Calculated properties

DMATMS adsorbed on the bare Nb(110) surface, coverage 0.81 per nm², intact / r2SCAN+rVV10 (remark: this method missed its lab check) / adsorption energy (negative if bound): -1.15 eV
SiMe4 adsorbed on bare monoclinic HfO2(001), coverage 0.95 per nm², intact / rev-vdW-DF2//r2SCAN+rVV10 (remark: not checked against measurements; the surface is metastable, as it has a lower form) / adsorption energy (negative if bound): -0.48 eV
GeH4 adsorbed on W(110), with half a layer of O in threefold hollows (2×1), coverage 0.88 per nm², intact / RPBE (remark: not checked against measurements; at best metastable, as a reacted form is lower in r2SCAN+rVV10) / adsorption energy (negative if bound): -0.02 eV
SiMe3(NHSiMe3) adsorbed on fluorinated rutile TiO2(110), with 5.2 terminal F and 5.2 bridging F per nm², coverage 0.87 per nm², intact / rev-vdW-DF2//r2SCAN+rVV10 (remark: not checked against measurements; its spin isn't that in which it was relaxed; the gap nearly closes, so it's sensitive to the cell and method; depends on the slab's thickness; the surface is metastable, as it has a lower form; at best metastable, as a reacted form is lower in r2SCAN+rVV10) / adsorption energy (negative if bound): -0.71 eV
Hf(NMe2)4 adsorbed on β-Si3N4(0001) with 6.0 Cl and 6.0 NH per nm², coverage 0.67 per nm², intact / RPBE-D3//r2SCAN+rVV10 (remark: not checked against measurements) / adsorption energy (negative if bound): -0.54 eV
H2 adsorbate on Ru(10-15) precovered with acetylacetonate (acac) at an areal density of 2.4 nm⁻², 1.69 nm² cell, acac: acetylacetonate / rev-vdW-DF2 (remark: this method missed its lab check on clean surfaces; it may split as it lands) / adsorption energy (negative if bound): -0.51 eV
WCl5 adsorbed at the fluorinated (10-10) face of wurtzite ZnO, 11.9 F per square nanometre, coverage 0.75 per nm², intact / r2SCAN+rVV10 (remark: not checked against measurements; partly dissociated, with a bond stretched by over 18%; the surface is metastable, as it has a lower form; at best metastable, as a reacted form is lower in r2SCAN+rVV10; a bond of the surface opens) / adsorption energy (negative if bound): -2.27 eV
CoCp2 adsorbed on hydroxylated β-Ga2O3(010), with 5.8 terminal OH and 5.8 bridging OH per nm², coverage 0.73 per nm², intact / ωB97M-V//r2SCAN+rVV10 (remark: not checked against measurements) / adsorption energy (negative if bound): -0.94 eV
H2O2 adsorbed on the Rh(111) surface precovered with 9.9 × 10^14 CO/cm², 1.01 nm² cell / rev-vdW-DF2 (remark: this method missed its lab check on clean surfaces) / adsorption energy (negative if bound): -0.69 eV
Ru(dmbd)(CO)3 adsorbed on Al-terminated RuAl(100) precovered with 16.1 H per nm², 1.61 nm² cell, dmbd: 2,3-dimethylbutadiene / rev-vdW-DF2 (remark: this method missed its lab check on clean surfaces) / adsorption energy (negative if bound): -2.37 eV / change in adsorption energy from the clean surface (positive if weaker): -1.09 eV
ZnEt2 adsorbed on GaAs(100)-(2×2), ending in As dimers with one H each, coverage 0.78 per nm², intact / HSE06-D3//r2SCAN+rVV10 (remark: not checked against measurements) / adsorption energy (negative if bound): -0.88 eV
Ni(Me-amd)2 adsorbed on Ni/Si-terminated NiSi(111) precovered with 7.8 Ni per nm², 1.54 nm² cell, Me-amd: N,N'-dimethylacetamidinate / RPBE//rev-vdW-DF2 (remark: the same calculation in rev-vdW-DF2 missed its lab check on clean surfaces; the surface itself rearranges) / adsorption energy (negative if bound): -2.35 eV / change in adsorption energy from the clean surface (positive if weaker): 0.01 eV
GaMe3 adsorbed on AlN(10-10), with one NH2 on each top Al and one H on each top N, coverage 1.08 per nm², intact / ωB97M-V//r2SCAN+rVV10 (remark: not checked against measurements) / adsorption energy (negative if bound): -1.06 eV
Ni(iPr-dad)2 adsorbed on Al/Ni-terminated NiAl(110) precovered with 7.3 CH3 per nm², 1.64 nm² cell, iPr-dad: 1,4-diisopropyl-1,4-diazabutadiene / optB88-vdW//rev-vdW-DF2 (remark: the same calculation in rev-vdW-DF2 missed its lab check on clean surfaces) / adsorption energy (negative if bound): -1.05 eV / change in adsorption energy from the clean surface (positive if weaker): 0.34 eV
SiCl4 adsorbed on the Si-terminated NiSi2(111) surface precovered with 13.0 Si atoms/nm², 1.15 nm² cell / rev-vdW-DF2 (remark: this method missed its lab check on clean surfaces) / adsorption energy (negative if bound): -0.47 eV / change in adsorption energy from the clean surface (positive if weaker): -0.06 eV
TaI5 adsorbate on the Al termination of Al3Ta(110) with an existing CH3CH(CH2)CH3 adlayer (3.6 CH3CH(CH2)CH3 nm⁻²), 1.4 nm² cell / r2SCAN+rVV10//rev-vdW-DF2 (remark: the same calculation in rev-vdW-DF2 missed its lab check on clean surfaces; the layer rearranges into a higher form than its reference, and a lower one may exist) / adsorption energy (negative if bound): -0.66 eV
SiH2Cl2 on Si(100)-(2×1) with each dimer atom capped by a single Br, coverage 0.85 per nm², intact / r2SCAN+rVV10 (remark: not checked against measurements) / adsorption energy (negative if bound): -0.27 eV
Cl2 adsorbed on NH2/NH3-terminated GaN(0001), 3 NH2 and 1 NH3 per 4 top Ga atoms, coverage 0.95 per nm², intact / ωB97M-V//r2SCAN+rVV10 (remark: not checked against measurements; the slab has an unscreened polarization field) / adsorption energy (negative if bound): -0.10 eV
SiHCl3 adsorbed on Si-terminated tetragonal WSi2(112) precovered with 4.0 N(CH3)2 per nm², 1.24 nm² cell / RPBE//rev-vdW-DF2 (remark: the same calculation in rev-vdW-DF2 missed its lab check on clean surfaces) / adsorption energy (negative if bound): 0.20 eV / change in adsorption energy from the clean surface (positive if weaker): -0.02 eV
SiH2Cl2 adsorbed on Si-terminated PtSi(011) (axes b < a < c) precovered with 4.4 PF3 per nm², 1.58 nm² cell / optB88-vdW//rev-vdW-DF2 (remark: the same calculation in rev-vdW-DF2 missed its lab check on clean surfaces; the layer has a lower arrangement that the search missed; the search may have missed a lower arrangement of the layer) / adsorption energy (negative if bound): -0.37 eV / change in adsorption energy from the clean surface (positive if weaker): 0.09 eV
CH3OH adsorbed on the Ir(111) surface precovered with 7.8 × 10^14 CO/cm², 1.03 nm² cell / optB88-vdW//rev-vdW-DF2 (remark: the same calculation in rev-vdW-DF2 missed its lab check on clean surfaces; the layer rearranges into a higher form than its reference, and a lower one may exist) / adsorption energy (negative if bound): -0.46 eV / change in adsorption energy from the clean surface (positive if weaker): 0.26 eV
SiH3(NMe2) adsorbed on bare tetragonal SrTiO3(001), SrO-ended, coverage 0.83 per nm², intact / r2SCAN+rVV10 (remark: not checked against measurements; the real surface's reconstruction is left out) / adsorption energy (negative if bound): -2.12 eV
atomic Cl on IrSi(011), Si termination, axis convention b < a < c, precovered by 7.6 Si per nm², 1.57 nm² cell / rev-vdW-DF2 (remark: this method missed its lab check on clean surfaces; the surface itself rearranges) / adsorption energy (negative if bound): -3.64 eV / change in adsorption energy from the clean surface (positive if weaker): 0.00 eV
pyridine adsorbed on a free monolayer of MoSe2, coverage 0.66 per nm², intact / ωB97M-V//r2SCAN+rVV10 (remark: not checked against measurements) / adsorption energy (negative if bound): -0.57 eV
OH on the α-quartz SiO2(10-10) surface with a vicinal silanol density of 7.6 per nm², coverage 0.76 per nm², intact / rev-vdW-DF2//r2SCAN+rVV10 (remark: the same calculation in r2SCAN+rVV10 missed its lab check) / adsorption energy (negative if bound): -0.60 eV
CH4 on clean GaSb(110), coverage 0.63 per nm², intact / r2SCAN+rVV10 (remark: this method missed its lab check) / adsorption energy (negative if bound): -0.18 eV
SiH3CH3 adsorbate on Si-terminated Mo3Si(110) bearing 8.9 Cl atoms nm⁻², 1.35 nm² cell / optB88-vdW//rev-vdW-DF2 (remark: the same calculation in rev-vdW-DF2 missed its lab check on clean surfaces) / adsorption energy (negative if bound): -0.26 eV
NH3 adsorbed on Mo(110) precovered with 2.3 (EtCp) per nm², 1.75 nm² cell / r2SCAN+rVV10//rev-vdW-DF2 (remark: the same calculation in rev-vdW-DF2 missed its lab check on clean surfaces) / adsorption energy (negative if bound): -0.66 eV
cyclo[CH(SiI3)CHCHCHCH]/C54-TiSi2(131), Si/Ti termination, axes a < b < c / r2SCAN+rVV10//rev-vdW-DF2 (remark: the same calculation in rev-vdW-DF2 missed its lab check; some starts fell apart, so it may be short-lived) / adsorption energy (negative if bound): -2.29 eV / formation energy (against HI(g), SiH4(g), CH4(g) and H2(g)): 2.20 eV
CoCl2* on Co/Si-terminated CoSi(100) with Si* preadsorbed at 13.7 nm⁻², 1.17 nm² cell / RPBE//rev-vdW-DF2 (remark: the same calculation in rev-vdW-DF2 missed its lab check on clean surfaces; it may split as it lands) / adsorption energy (negative if bound): -2.38 eV / change in adsorption energy from the clean surface (positive if weaker): 0.22 eV
O3 adsorbed on fluorinated MgO(111) with 13.1 bridging F per nm², coverage 1.09 per nm², intact / RPBE-D3//r2SCAN+rVV10 (remark: not checked against measurements) / adsorption energy (negative if bound): -0.12 eV
SiF4 adsorbed on the clean Al(111) surface, coverage 0.91 per nm², intact / rev-vdW-DF2 (remark: the same calculation in r2SCAN+rVV10 missed its lab check) / adsorption energy (negative if bound): -0.19 eV